DFT results

At the PBE0-D3(BJ)//ωB97X-D3(BJ) level, the gas-phase dissociative ionization e⁻ + RuCpH(CO) → RuH(CO)⁺ + Cp + 2 e⁻ (remark: not checked against measurements) shows a thermodynamic threshold (T = 0 K) of 11.67 eV.

According to B2GP-PLYP-D3(BJ)//ωB97X-D3(BJ), the polar dissociation of an isolated ZrCl(NH2)2 molecule to Zr(NH2)2⁺ and Cl⁻ by electron impact (remark: not checked against measurements) has a thermodynamic threshold (T = 0 K) of 7.96 eV.

At the B2GP-PLYP-D3(BJ)//ωB97X-D3(BJ) level, the GeHF2⁺ + Cl + 2e⁻ channel in electron ionization of gaseous GeHF2Cl (remark: not checked against measurements) shows a thermodynamic threshold (T = 0 K) of 13.04 eV.

At the PBE0-D3(BJ)//ωB97X-D3(BJ) level, the Al(NH2) + H⁺ + 2e⁻ channel in the electron ionization of gas-phase AlH(NH2) (remark: not checked against measurements) shows a thermodynamic threshold (T = 0 K) of 15.43 eV.

At the ωB97M-V//ωB97X-D3(BJ) level, the gas-phase dissociative ionization e⁻ + WCl5(NCO) → WCl4(NCO) + Cl⁺ + 2 e⁻ (remark: not checked against measurements; far from the other functionals) shows a thermodynamic threshold (T = 0 K) of 14.94 eV.

According to ωB97M-V//ωB97X-D3(BJ), the gas-phase dissociative ionization e⁻ + Si(nPr)F3 → Si(nPr)F2⁺ + F + 2 e⁻ (remark: not checked against measurements) has a thermodynamic threshold (T = 0 K) of 14.08 eV.

According to B2GP-PLYP-D3(BJ)//ωB97X-D3(BJ), the gas-phase dissociative ionization e⁻ + SiMe3(OiPr) → SiMe3 + OiPr⁺ (rearranged) + 2 e⁻ (remark: not checked against measurements) has a thermodynamic threshold (T = 0 K) of 10.71 eV.

According to PBE0-D3(BJ)//ωB97X-D3(BJ), the gas-phase dissociative electron attachment e⁻ + TeCl(NH2) → TeCl + NH2⁻ (remark: not checked against measurements) has a thermodynamic threshold (T = 0 K) of 1.78 eV.

According to CCSD(T)//ωB97X-D3(BJ), dissociative electron attachment to gas-phase MoOCl(NH2) producing MoOCl⁻ and NH2 (remark: not checked against measurements; some of this molecule's thresholds have a large triples correction; a ground state's spin is unsure) has a thermodynamic threshold (T = 0 K) of 2.17 eV.

At the PBE0-D3(BJ)//ωB97X-D3(BJ) level, the gas-phase dissociative electron attachment e⁻ + Hdmpd → CH3C(CH)CH3⁻ + CH3CCH2 (parent molecule: 2,4-dimethyl-1,3-pentadiene) (remark: not checked against measurements) shows a thermodynamic threshold (T = 0 K) of 4.03 eV.

At the B2GP-PLYP-D3(BJ)//ωB97X-D3(BJ) level, the gas-phase ion-pair formation e⁻ + GaMe(iBu) → GaMe⁺ + iBu⁻ + e⁻ (remark: not checked against measurements) shows a thermodynamic threshold (T = 0 K) of 9.07 eV.

At the ωB97M-V//ωB97X-D3(BJ) level, the gas-phase dissociative ionization e⁻ + MoO2Cl2(NHMe2) → MoO2Cl(NHMe2)⁺ + Cl + 2 e⁻ (remark: not checked against measurements) shows a thermodynamic threshold (T = 0 K) of 10.53 eV.

At the PBE0-D3(BJ)//ωB97X-D3(BJ) level, the gas-phase ion-pair formation e⁻ + BF3(PMe3) → BF3⁻ + PMe3⁺ + e⁻ (remark: not checked against measurements) shows a thermodynamic threshold (T = 0 K) of 8.79 eV.

According to ωB97M-V//ωB97X-D3(BJ), dissociative electron capture by gaseous OsOCl4 to give OsOCl3⁻ and atomic chlorine (remark: not checked against measurements; far from the other functionals) has a thermodynamic threshold (T = 0 K) of -1.22 eV.

According to ωB97M-V//ωB97X-D3(BJ), the gas-phase ion-pair formation e⁻ + Si(iPr)F3 → Si(iPr)F2⁺ + F⁻ + e⁻ (remark: not checked against measurements) has a thermodynamic threshold (T = 0 K) of 10.97 eV.

At the PBE0-D3(BJ)//ωB97X-D3(BJ) level, dissociative electron capture by gaseous YFCl2 to give YFCl⁻ and atomic chlorine (remark: not checked against measurements) shows a thermodynamic threshold (T = 0 K) of 4.00 eV.

At the B2GP-PLYP-D3(BJ)//ωB97X-D3(BJ) level, the gas-phase dissociative ionization e⁻ + Ta(NEt)H3 → TaH3 + NEt⁺ (rearranged) + 2 e⁻ (remark: not checked against measurements) shows a thermodynamic threshold (T = 0 K) of 13.78 eV.

At the B2GP-PLYP-D3(BJ)//ωB97X-D3(BJ) level, gas-phase CH3CF2⁺ production via e⁻ + CH3CF2CH3 → CH3CF2⁺ + CH3 + 2e⁻ (parent molecule: 2,2-difluoropropane) (remark: this method's mean absolute error is over its lab check's limit) shows a thermodynamic threshold (T = 0 K) of 11.71 eV.

According to PBE0-D3(BJ)//ωB97X-D3(BJ), the gas-phase dissociative ionization e⁻ + SiF4(py) → SiF3(py) + F⁺ + 2 e⁻ (py: pyridine) (remark: not checked against measurements) has a thermodynamic threshold (T = 0 K) of 22.88 eV.

According to r²SCAN-D4//ωB97X-D3(BJ), the gas-phase ion-pair formation e⁻ + nBuNH2 → CH3CH2CH2CH2NH⁺ (rearranged) + H⁻ + e⁻ (parent molecule: butylamine) (remark: not checked against measurements) has a thermodynamic threshold (T = 0 K) of 8.57 eV.

According to CCSD(T)//ωB97X-D3(BJ), the gas-phase dissociative ionization e⁻ + InHF → InF⁺ + H + 2 e⁻ (remark: not checked against measurements) has a thermodynamic threshold (T = 0 K) of 10.71 eV.

At the PBE0-D3(BJ)//ωB97X-D3(BJ) level, the gas-phase ion-pair formation e⁻ + Ti(NH2)3(NMe2) → Ti(NH2)3⁺ + NMe2⁻ + e⁻ (remark: not checked against measurements) shows a thermodynamic threshold (T = 0 K) of 9.04 eV.

At the PBE0-D3(BJ)//ωB97X-D3(BJ) level, dissociative electron attachment to gas-phase TaF2Cl2 yielding F⁻ and TaFCl2 (remark: not checked against measurements; a ground state's spin is unsure) shows a thermodynamic threshold (T = 0 K) of 2.58 eV.

According to CCSD(T)//ωB97X-D3(BJ), the reaction CF3CF2CH3(g) + e⁻ → CH3CF2⁺(g) + CF3⁻(g) + e⁻ (parent molecule: 1,1,1,2,2-pentafluoropropane) (remark: not checked against measurements) has a thermodynamic threshold (T = 0 K) of 10.15 eV.